Al₃As₂Sb (Imm2, #44) by PW91 (remark: doubtful) => hole mass (harmonic mean over directions) 0.205 m_e
dititanium carbide (I4₁/amd, #141) by SCAN => density of states within about 0.4 eV of the Fermi level 0.654 states/eV per atom
Sb₂Se₂Te, nanosheet, biaxial strain ε_∥ = -1.6% by LAK (remark: doubtful) => electron affinity 4.06 eV
TiSnTe4 (P3m1), Al substituting for Sn, 1 in 4 by SevenNet-l3i5 (machine-learned potential) (remark: doubtful: it includes the strain energy of another functional's geometry) => substitution energy -0.81 eV
magnesium germanium nitride (P3m1, #156), neutral O at an interstitial site (Oᵢ), +2% biaxial epitaxial strain on (0001) (ordered-phase indexing), 36-atom simulation cell, elemental phases as reference by PBE (remark: doubtful: it includes the strain energy of another functional's geometry) => defect formation energy 0.02 eV
VNbC₂ (P6̄, #174) by PET-OMAD-S (machine-learned potential) => elastic constant C44 99.66 GPa, highest zone-centre vibration of the computed cell 741.9 cm⁻¹
In₂Ga₄PAs₅ (Pmm2, #25) by PBEsol => lattice constant a 4.076 Å, lattice constant b 12.22 Å, lattice constant c 5.766 Å
(0 0 1) orthorhombic chromium monoboride surface, 14.5 Å thin film by PBEsol => surface energy 4.32 J/m2